Computed values

Calculations on CH3F* → CH3* + F* on Mo(321) with optB88-vdW//rev-vdW-DF2 (remark: not checked against measurements) yield a reaction energy (each species adsorbed separately) of -2.88 eV.
Calculations on the fragmentation of surface-bound SiClCH3 into CH3 and SiCl adsorbates on ZrSi2(021) (Si as the terminating layer, unit cell edges c < a < b) with rev-vdW-DF2 (remark: not checked against measurements) yield a reaction energy (each species adsorbed separately) of -0.55 eV.
With r2SCAN+rVV10, we obtain for the etch step *Al + *NH + HCl(g) + H2O(g) → *Al-Cl + *NH-H + H2O(g) (HCl splitting its H-Cl bond over Al and NH, with H2O as the proton's relay) on AlN(10-10) with each surface Al terminated by one F and each surface N by one H (0.93 nm² cell) (remark: not checked against measurements; other bonds change too) a reaction energy (from the separated reactants to the separated products, at the best site found) of 1.21 eV.
With optB88-vdW//rev-vdW-DF2, we obtain for the reaction CHC(O)CH2O* → CH2C(CH)O* + O* on Cu(111) (remark: not checked against measurements) a reaction energy (each species adsorbed separately) of 0.54 eV.
With RPBE//rev-vdW-DF2, we obtain for CH3NH2* → CH3* + NH2* on Si-terminated C54-TiSi2(111) (remark: not checked against measurements) a reaction energy (each species adsorbed separately) of -0.60 eV.
Calculations on the reaction N-H* + Ge2H6 → N-GeH2(GeH3)* + H2 on a-Si2N2O surface with 1.7 NH2 nm⁻², 3.4 OH nm⁻² and 3.4 NH nm⁻² (1.18 nm² cell) with rev-vdW-DF2//r2SCAN+rVV10 (remark: not checked against measurements; its edge-sharing tetrahedra may be unusually reactive; one patch of a glass that a learned potential made; the slab has a lower form) yield a reaction energy (from the separated reactants to the adsorbed products) of 0.00 eV and a reaction energy (from the separated reactants to the separated products) of -0.03 eV.
With rev-vdW-DF2, we obtain for the reaction Rh(hfac)* + O* → Rh* + CF3C(O)2CHC(CF3)O* on Rh(211) (hfac: hexafluoroacetylacetonate) (remark: this method puts whole depositions too far uphill) a reaction energy (each species adsorbed separately) of 0.85 eV.
Calculations on the reaction Mo(cht)(CO)3 → Mo(cht)(CO)2* + CO (Mo(cht)(CO)3 = tricarbonyl(cycloheptatriene)molybdenum) on amorphous Si3N4 with 4.3 NH2 and 4.3 NH per nm² (1.16 nm² cell) with ωB97M-V//r2SCAN+rVV10 (remark: not checked against measurements; its edge-sharing tetrahedra may be unusually reactive; one patch of a glass that a learned potential made; the slab has a lower form) yield a reaction energy (from the separated reactants to the adsorbed products) of -0.32 eV, a reaction energy (from the separated reactants to the separated products) of -0.14 eV and a desorption energy of the gaseous product of 0.18 eV.